Simulation summary

orthorhombic dinickel silicide (Ni2Si) (space group No. 62), (111) surface plane, outer planes as cut: Si/Ni/Ni/Ni at depths of 0.0/0.6/0.7/0.9 Å, axes: 5.0 × 3.7 × 7.0 Å
functional: rev-vdW-DF2
remark: not checked against measurements
electron work function: 5.06 eV
experiment: Ni2Si (Pnma): work function = 4.9 eV

corundum (aluminum(III) oxide), H on the O site (HO), defect charge -1, off-center H resembling an interstitial next to a vacancy, scattering by free carriers excluded, 1e20 defects per cm³, at 300 K within the RTA
functional: HSE06 (partly with r2SCAN force constants) + T-matrix and Boltzmann transport
remark: the same calculation in r2SCAN missed its lab check on dopants that give free carriers; the defect's scattering is probably a little low
phonon frequency at 50% thermal conductivity accumulation: 4.5 THz
phonon mean free path (MFP) at which cumulative κ reaches 50% of the total: 42 nm

fluorinated anatase TiO2(101) at an F density of 10.3 per nm², ligand transfer F* + TiCl4 → Cl* + TiFCl3, which hands Cl to a top Ti atom (originally bonded to 4 O and 2 F), A = 1.16 nm² per surface cell
functional: r2SCAN+rVV10
Cl-Ti separation at the saddle point (bond formed in the reaction): 2.34 Å
Ti-F separation at the saddle point (bond formed in the reaction): 1.81 Å
r(Ti-Cl) at the TS, bond broken: 2.76 Å
r(F-Ti) at the TS, bond broken: 2.60 Å
lower bound on the imaginary frequency of the transition state: 75 cm^-1

[GaBr(H2O)5]²⁺ in aqueous solution, singlet state, octahedral geometry
functional: B3LYP-D4/C-PCM with no outer waters
Ga-Br distance: 2.401 Å
shortest Ga–OH2 bond length: 2.022 Å
longest Ga–water bond distance: 2.046 Å